We ran r²SCAN on rhombohedral In4NPSb2 [R3m] (under biaxial strain of +3% in the (0001) plane, other dimensions fixed) and found that its mean nearest-neighbour (NN) spacing is 2.542 Å, its smallest first-neighbour distance of nitrogen is 2.164 Å and its distance from nitrogen to the furthest atom in its first coordination sphere is 2.164 Å.